Computed values

Mg0.938V0.062S in Fm-3m, random alloy | HSE06 | theoretical band gap 3.04 eV
Bi₂Se in P3̄m1 | r2SCAN+rVV10 | theoretical band gap 0.00 eV
Fe₀.₅In₀.₅PO₄ in Cmcm, disordered solid solution | HSE06 | theoretical band gap 3.38 eV
CaIBr (calcium bromide iodide) in P2₁/m | r2SCAN+rVV10 | theoretical band gap 4.14 eV
RuSi0.375Ge0.625 in P213, random alloy | HSE06 | theoretical band gap 0.64 eV
Mg₀.₆₂₅Ni₀.₃₇₅S in Fm3̄m, disordered solid solution | HSE06 | theoretical band gap 2.46 eV
YMn₂SiN in Cmcm | r²SCAN | theoretical band gap 0.00 eV
Ta0.25Nb1.75O5 in C2/c, random alloy | HSE06 | theoretical band gap 4.14 eV